Simulation summary

trigonal Ca₂Pd₄InSn (#164)
functional: r²SCAN
theoretical band gap: 0.0 eV

tetragonal K₂AuBr₅ (#107)
functional: B3PW91
theoretical band gap: 1.8 eV